DFT results

According to r2SCAN, the (0001) surface of CaBe5P4 [R3m] (remark: may be polar) has a surface energy σ of 0.54 J/m^2.
At the r2SCAN+rVV10 level, the (10-14) surface of magnesite (magnesium carbonate) shows a surface energy σ of 0.78 J/m^2.
At the r2SCAN+rVV10 level, the (02-21) surface of Ac3BiS3 [#161] (remark: may be polar) shows a surface energy σ of 0.96 J/m^2.
According to r2SCAN, the (111) surface of K5Ag4TbCu4F32 [#75] has a surface energy σ of 0.33 J/m^2.
At the r2SCAN+rVV10 level, the (100) surface of osmium diselenide [#205] shows a surface energy σ of 1.52 J/m^2.
According to r2SCAN, the (110) surface of CaFeSn3 [#223] (remark: perhaps lowered by a distortion) has a surface energy σ of 0.66 J/m^2.
According to r2SCAN, the (10-1) surface of Mn4IrGa [#11] has a surface energy σ of 1.64 J/m^2.
At the r2SCAN level, the (110) surface of Mn2NbSn [#225] shows a surface energy σ of 1.36 J/m^2.
According to r2SCAN, the (01-12) surface of MgTiWO6 [#143] has a surface energy σ of 1.26 J/m^2.
At the r2SCAN+rVV10 level, the (11-1) surface of RbCdInBi2 [#10] shows a surface energy σ of 0.31 J/m^2.
At the r2SCAN level, the (0001) surface of Y6Fe3Ni [#166] shows a surface energy σ of 0.78 J/m^2.
According to r2SCAN, the (210) surface of CrSi [P213] has a surface energy σ of 2.06 J/m^2.
At the r2SCAN level, the (100) surface of RbBaHgSb [P4/nmm] shows a surface energy σ of 0.35 J/m^2.
At the r2SCAN level, the (201) surface of Mg3MoN4 [C2/m] (remark: may be polar) shows a surface energy σ of 1.33 J/m^2.
According to r2SCAN, the (211) surface of zirconium monotelluride [#109] has a surface energy σ of 1.11 J/m^2.
At the r2SCAN level, the (31-1) surface of Sr4Ru2TeO12 [C2/m] shows a surface energy σ of 0.89 J/m^2.
According to r2SCAN, the (211) surface of MnScTiS4 [#74] has a surface energy σ of 0.70 J/m^2.
According to r2SCAN, the (041) surface of Y6Rh5Cu [#65] has a surface energy σ of 1.41 J/m^2.
At the r2SCAN+rVV10 level, the (100) surface of K2Sn2Se3 [#198] shows a surface energy σ of 0.35 J/m^2.
At the r2SCAN+U level, the (113) surface of SrYCuFeO5 [P4/nmm] (remark: may be polar) shows a surface energy σ of 1.13 J/m^2.
At the r2SCAN level, the (112) surface of Sc2RhIr11Sn2B2 [#8] shows a surface energy σ of 2.34 J/m^2.
At the r2SCAN+rVV10 level, the (011) surface of AuRe3Se4 [#2] shows a surface energy σ of 0.47 J/m^2.
According to r2SCAN, the (01-13) surface of ZrTi3Cr2Mn6 [#156] has a surface energy σ of 2.12 J/m^2.
According to r2SCAN, the (310) surface of spinel Y2MgTe4 has a surface energy σ of 0.50 J/m^2.
According to r2SCAN, the (010) surface of Sm16AsS15 [#47] has a surface energy σ of 0.70 J/m^2.
At the r2SCAN level, the (0001) surface of Ta9Ir2Cu [#165] shows a surface energy σ of 2.77 J/m^2.
At the r2SCAN level, the (331) surface of PdPt7 [#225] shows a surface energy σ of 1.92 J/m^2.
According to r2SCAN, the (10-14) surface of Pd3S2 [#155] has a surface energy σ of 0.62 J/m^2.
At the r2SCAN level, the (101) surface of β-silver orthovanadate shows a surface energy σ of 0.45 J/m^2.
According to r2SCAN+rVV10, the (201) surface of Cu3AsTe4 [Cm] has a surface energy σ of 0.37 J/m^2.
According to PBEsol, the (011) surface of K3BaNb2Mo2O12 [#43] has a surface energy σ of 0.95 J/m^2.
At the r2SCAN level, the (01-11) surface of Co2Rh3 [#164] shows a surface energy σ of 2.10 J/m^2.